formula; case; theory; remark; result
SiH3CH3* → CH3* + SiH3* step on a mixed Ni/Si-terminated NiSi(111) slab carrying 6.9 co-adsorbed Cl per nm²; 1.16 nm² cell; rev-vdW-DF2; "not checked against measurements; the layer rearranges into a higher form than its reference, and a lower one may exist"; ΔE_rxn (species adsorbed separately) -0.04 eV
reaction Ni(acac)2* → Ni(CH3C(O)CHC(CH2)O)(acac)* + H* on Al-terminated Ni2Al3(10-11); acac: acetylacetonate; RPBE//rev-vdW-DF2; this method puts whole depositions too far uphill; ΔE_rxn (species adsorbed separately) -0.25 eV
a-SiO2 (1 OH per 6 Si, Si36O75H6 supercell); reaction Si-O + CH3OH → Si-OCH3 + H-O of one molecule with one Si-O bond, at one 1.64 Å bond picked as typical, with the attacked Si bonded to 4 O, and the leaving O to 2 Si at an angle of 132° to the bond; r²SCAN+rVV10; "this method missed its lab check on reaction energies; the glass is a bond-switching model; includes a lasting rearrangement of the glass"; overall reaction energy from the free gas molecule and guest-free glass to the product (negative if downhill) 0.64 eV
amorphous SiC:H dielectric whose H atomic fraction is 42% (represented by Si40C44H60); reaction Si-CH3 + CH3OH → Si-OCH3 + CH4 of one molecule with one Si-CH3 bond, at one 1.85 Å bond picked for a low transition state, with the attacked Si bonded to 4 C, and the leaving C to 3 H and 1 Si at angles of 105°, 111° and 116° to the bond; r²SCAN+rVV10; "this method missed its lab check on reaction energies; the glass is a bond-switching model"; energy change on reaction (starting from the free gas and the empty glass, by-product lost to the gas phase, negative if energetically favoured) -1.30 eV
reaction H2O* + O* → 2 OH* on Si/Ti-terminated C54-TiSi2(131) (axes a < b < c); -; optB88-vdW//rev-vdW-DF2; not checked against measurements; ΔE_rxn (species adsorbed separately) -0.05 eV
H-passivated InN(0001), except at the reaction site; "reaction C2H5* → H* + C2H4(g) (β-hydride elimination; the group's β H atom goes to the In atom that bore the alkyl) at two neighbouring top atoms (In-C2H5 and In-H), H on three top atoms in four, 1.30 nm² cell"; HSE06-D3(BJ)//r²SCAN+rVV10; not checked against measurements; "reaction energy with products at infinite separation 1.65 eV; reaction energy, final state = products on the surface before desorption 0.72 eV; energy required to desorb the gaseous product 0.93 eV"
reaction Hf(N(CH3)2)3(Cp)* + H* → Hf(N(CH3)2)3* + CpH* on Si-terminated HfSi(210) (axes b < c < a); -; RPBE//rev-vdW-DF2; this method puts whole depositions too far uphill; ΔE_rxn (species adsorbed separately) -0.53 eV
HCHO* → HCO* + H* on Ir(111) precovered with 2.9 CH2CHCH2/nm²; 1.03 nm² cell; r²SCAN+rVV10//rev-vdW-DF2; not checked against measurements; ΔE_rxn (species adsorbed separately) -0.75 eV